DFT results

Q: What does DFT (PBEsol) give for a neutral vacancy on the Ge sublattice (V_Ge) (site 1 of 2) in Si3CGe2 (P3m1) (24-atom cell)?
A: The average displacement of first-nearest-neighbor atoms away from the defect site is -0.492 Å and the maximum host-atom displacement Δr_max is 0.516 Å.

Task: estimate the r2SCAN meta-GGA result for a neutral vacancy on the W sublattice (V_W) (site 1 of 2) in TaW3Mo4 (Pmmm) (32-atom cell).
Answer: average displacement of first-nearest-neighbor atoms away from the defect site -0.023 Å and maximum host-atom displacement Δr_max 0.032 Å

Q: What does r2SCAN meta-GGA give for a neutral vacancy on the Co sublattice (V_Co) (next to 3 Al and 9 Co) in Co5Al (P-62m) (36-atom cell)?
A: The average displacement of first-nearest-neighbor atoms away from the defect site is -0.021 Å and the maximum host-atom displacement Δr_max is 0.298 Å.

Task: estimate the r2SCAN meta-GGA result for a neutral Ti-on-Ta antisite defect (Ti_Ta) in TiTaAlN (P-6m2) (32-atom cell).
Answer: average displacement of first-nearest-neighbor atoms away from the defect site -0.025 Å and maximum host-atom displacement Δr_max 0.028 Å

Task: estimate the r2SCAN meta-GGA result for a neutral In-on-La antisite defect (In_La) in La2Pd4InAl3 (C222) (30-atom cell).
Answer: average displacement of first-nearest-neighbor atoms away from the defect site -0.032 Å and maximum host-atom displacement Δr_max 0.158 Å

Task: estimate the r²SCAN+rVV10 result for a neutral vacancy on the Se sublattice (V_Se) (site 3 of 3) in ordered WS0.5Se1.5 (Imm2) (24-atom cell).
Answer: average displacement of first-nearest-neighbor atoms away from the defect site -0.077 Å and maximum host-atom displacement Δr_max 0.108 Å

Q: What does r2SCAN meta-GGA give for a neutral vacancy on the K sublattice (V_K) in ordered Cs2.5K0.5Bi (P-6m2) (32-atom cell)?
A: The average displacement of first-nearest-neighbor atoms away from the defect site is 0.163 Å and the maximum host-atom displacement Δr_max is 0.385 Å.

Task: estimate the HSE06 hybrid DFT result for a neutral vacancy on the O sublattice (V_O) (next to 3 Cd and 1 Sn) in Cd4SnGeO8 (C2/m) (28-atom cell).
Answer: average displacement of first-nearest-neighbor atoms away from the defect site -0.165 Å and maximum host-atom displacement Δr_max 0.406 Å

Task: estimate the HSE06 hybrid DFT result for a neutral Al-on-Ga antisite defect (Al_Ga) (site 3 of 4) in Ga4AlAsSb4 (Imm2) (50-atom cell).
Answer: average displacement of first-nearest-neighbor atoms away from the defect site 0.009 Å and maximum host-atom displacement Δr_max 0.009 Å

Task: estimate the r²SCAN+rVV10 result for a neutral Se-on-W antisite defect (Se_W) (site 1 of 2) in Ta2W2S3Se5 (P3m1) (48-atom cell).
Answer: average displacement of first-nearest-neighbor atoms away from the defect site 0.105 Å and maximum host-atom displacement Δr_max 0.181 Å

Task: estimate the r2SCAN meta-GGA result for a neutral vacancy on the Bi sublattice (V_Bi) in PtPd9Bi2 (P4/mmm) (24-atom cell).
Answer: average displacement of first-nearest-neighbor atoms away from the defect site -0.049 Å and maximum host-atom displacement Δr_max 0.136 Å

Task: estimate the r2SCAN meta-GGA result for a neutral vacancy on the Na sublattice (V_Na) in Na2IrF6 (P-31m) (27-atom cell).
Answer: average displacement of first-nearest-neighbor atoms away from the defect site 0.071 Å and maximum host-atom displacement Δr_max 0.326 Å

Q: What does HSE06 hybrid DFT give for a neutral Ga-on-Al antisite defect (Ga_Al) (site 2 of 3) in ScGa4Al3N8 (Cm) (32-atom cell)?
A: The average displacement of first-nearest-neighbor atoms away from the defect site is 0.048 Å and the maximum host-atom displacement Δr_max is 0.059 Å.

Q: What does r2SCAN meta-GGA give for a neutral Bi-on-Te antisite in La3Bi2Te (P-3m1) (24-atom cell)?
A: The average displacement of first-nearest-neighbor atoms away from the defect site is -0.010 Å and the maximum host-atom displacement Δr_max is 0.013 Å.

Q: What does r2SCAN meta-GGA give for a neutral vacancy on the Zr sublattice (V_Zr) (8-fold site) in ZrNiAuAl (P-6m2) (32-atom cell)?
A: The average displacement of first-nearest-neighbor atoms away from the defect site is 0.019 Å and the maximum host-atom displacement Δr_max is 0.076 Å.

Q: What does r2SCAN meta-GGA give for a neutral vacancy on the Ge sublattice (V_Ge) in rhombohedral Zn2GeO4 (42-atom cell)?
A: The average displacement of first-nearest-neighbor atoms away from the defect site is -0.252 Å and the maximum host-atom displacement Δr_max is 1.602 Å.

Q: What does r2SCAN meta-GGA give for a neutral vacancy on the Zn sublattice (V_Zn) (site 3 of 7) in Au3Zn13 (Amm2) (32-atom cell)?
A: The average displacement of first-nearest-neighbor atoms away from the defect site is -0.048 Å and the maximum host-atom displacement Δr_max is 0.080 Å.

Q: What does r2SCAN meta-GGA give for a neutral vacancy on the Zn sublattice (V_Zn) in SrIr2Zn (R-3m) (32-atom cell)?
A: The average displacement of first-nearest-neighbor atoms away from the defect site is -0.077 Å and the maximum host-atom displacement Δr_max is 0.077 Å.

Task: estimate the r2SCAN meta-GGA result for a neutral Pd-on-Pt antisite defect (Pd_Pt) in La4PtPd3 (Pmm2) (32-atom cell).
Answer: average displacement of first-nearest-neighbor atoms away from the defect site 0.019 Å and maximum host-atom displacement Δr_max 0.039 Å

Q: What does r2SCAN meta-GGA give for a neutral vacancy on the La sublattice (V_La) in La2ZrPd9 (P4/mmm) (24-atom cell)?
A: The average displacement of first-nearest-neighbor atoms away from the defect site is -0.070 Å and the maximum host-atom displacement Δr_max is 0.144 Å.

Task: estimate the r2SCAN meta-GGA result for a neutral vacancy on the Ta sublattice (V_Ta) in TaFe2Al (P4/mmm) (32-atom cell).
Answer: average displacement of first-nearest-neighbor atoms away from the defect site -0.026 Å and maximum host-atom displacement Δr_max 0.115 Å

Task: estimate the r2SCAN meta-GGA result for the neutral vacancy (V_Rb) in hcp Rb (P6_3/mmc) (36-atom cell).
Answer: average displacement of first-nearest-neighbor atoms away from the defect site -0.052 Å and maximum host-atom displacement Δr_max 0.055 Å

Task: estimate the r²SCAN+D3(BJ) result for a neutral Zr-on-Ti antisite in ZrTiTe4 (P2/m) (24-atom cell).
Answer: average displacement of first-nearest-neighbor atoms away from the defect site 0.093 Å and maximum host-atom displacement Δr_max 0.096 Å

Q: What does r2SCAN meta-GGA give for a neutral Ni-on-Zn antisite defect (Ni_Zn) in HfNi2ZnAl4 (I4/mmm) (32-atom cell)?
A: The average displacement of first-nearest-neighbor atoms away from the defect site is -0.033 Å and the maximum host-atom displacement Δr_max is 0.052 Å.

Q: What does HSE06 hybrid DFT give for a neutral Cd-on-Pb antisite defect (Cd_Pb) in Pb2CdSeTe2 (P-3m1) (24-atom cell)?
A: The average displacement of first-nearest-neighbor atoms away from the defect site is -0.130 Å and the maximum host-atom displacement Δr_max is 0.206 Å.

Task: estimate the r2SCAN meta-GGA result for a neutral vacancy on the Zr sublattice (v_Zr) in Hf3Zr3VBi2 (P31m) (27-atom cell).
Answer: average displacement of first-nearest-neighbor atoms away from the defect site -0.030 Å and maximum host-atom displacement Δr_max 0.279 Å

Q: What does r2SCAN meta-GGA give for a neutral vacancy on the O sublattice (V_O) (site 1 of 4) in Mn3TeO8 (P2) (24-atom cell)?
A: The average displacement of first-nearest-neighbor atoms away from the defect site is 0.107 Å and the maximum host-atom displacement Δr_max is 0.178 Å.

Q: What does r2SCAN meta-GGA give for a neutral Sn-on-Ta antisite defect (Sn_Ta) in TaFe2Sn (Fm-3m) (32-atom cell) (remark: not the ground state)?
A: The average displacement of first-nearest-neighbor atoms away from the defect site is -0.043 Å and the maximum host-atom displacement Δr_max is 0.085 Å.

Task: estimate the r2SCAN meta-GGA result for a neutral C-on-N antisite defect (C_N) (site 1 of 3) in Ta4WC2N3 (Cm) (30-atom cell).
Answer: average displacement of first-nearest-neighbor atoms away from the defect site -0.004 Å and maximum host-atom displacement Δr_max 0.012 Å

Task: estimate the r2SCAN meta-GGA result for a neutral vacancy on the Si sublattice (V_Si) (site 1 of 2) in WTi2Si2C5 (R3m) (40-atom cell).
Answer: average displacement of first-nearest-neighbor atoms away from the defect site 0.300 Å and maximum host-atom displacement Δr_max 0.331 Å

Task: estimate the r2SCAN meta-GGA result for a neutral W-on-Mo antisite defect (W_Mo) in W2MoAl3N6 (P3m1) (48-atom cell).
Answer: average displacement of first-nearest-neighbor atoms away from the defect site -0.020 Å

Q: What does r2SCAN meta-GGA give for a neutral Ta-on-Hf antisite defect (Ta_Hf) in HfTaVC2 (R3m) (35-atom cell)?
A: The average displacement of first-nearest-neighbor atoms away from the defect site is -0.034 Å and the maximum host-atom displacement Δr_max is 0.034 Å.